Crystal  Space group  Theory  Density ρ [g/cm³]  Formation energy ΔE$_{cp}$ relative to the most competing phases [meV/atom]  Cohesive energy (E$_{coh}$) [eV/atom]  DOS at the Fermi level [per eV per atom]
HgCdZn  #107  r²SCAN  10.24  79  0.92  0.28